DFT results

formula; space group; case; theory; result
BeCd5Te6; #156; biaxially strained by +1.2% in the (11-20) plane; DFT-r2SCAN; "hole conductivity effective mass (directional harmonic mean) 0.290 mₑ; total energy per atom referenced to zero strain 1.786 meV per atom; ⟨σ_∥⟩ (tension positive) 0.801 GPa"
CdI2-type silicon(IV) sulfide; #164; strained +2.25% in shear between [0001] and [11-20]; r2SCANh; theoretical minimum direct band gap 2.931 eV